GePt₆Y₂ [C2/m] | the Boltzmann equation for a metal (on r²SCAN's electron-phonon coupling, with PBEsol's spin-orbit correction) | electron mean free path λ at 300 K (r2SCAN, with any SOC correction): 7.9 nm | phonon-limited electrical resistivity at 300 K: 31.40 μΩ·cm | ρ(300 K) for 8 nm × 8 nm wire (r2SCAN, SOC-corrected where applicable): 53.6 μΩ·cm | electron Drude lifetime τD at T = 300 K from r2SCAN, with spin–orbit correction if any: 15.1 fs | resistivity anisotropy ρ_max/ρ_min (r2SCAN, with any spin-orbit correction): 1.44 | phonon-limited resistivity at 300 K along the most conductive direction (r2SCAN, with any spin-orbit correction): 25.82 μΩ·cm
ordered Ge₀.₅Si₃.₅As₃(201) [C2/m] | r2SCAN meta-GGA | surface energy γ: 0.2 J/m²
Al₂LiNi(331) [Fm-3m], spin-restricted | r2SCAN meta-GGA | surface energy γ: 1.4 J/m²
MgN₂ [R-3m] | vdW-DF3-opt2 | ρ_calc: 2.81 g/cc | E_hull (compound itself excluded from the hull): 156 meV atom⁻¹ | density of states at the Fermi energy: 0.32 per eV per atom
Bi2Ge3Te6 [Cm] | r²SCAN+rVV10 | magnetic moment: 0.0 Bohr magnetons per atom
Au₃HPd [P3m1] | r2SCAN meta-GGA | net transport spin polarization along the majority-spin direction: 0.00 % | minimum plasma frequency over all directions: 7.10 eV | free-carrier plasma frequency along the direction where it is highest: 8.28 eV | resistivity scaling figure of merit ρ0 × λ: 9.6 10⁻¹⁶ Ω m² | ρλ along the best axis: 8.7 10⁻¹⁶ Ω m² | resistivity scaling figure of merit ρ0 × λ (worst axis): 12.2 10⁻¹⁶ Ω m²
NaZnAlS3 [Cc] | r2SCAN meta-GGA | average volume per atom: 22 Å³ per atom
NO₇Sc₈(010) [Pmmm] | r2SCAN meta-GGA | surface energy γ: 1.2 J/m²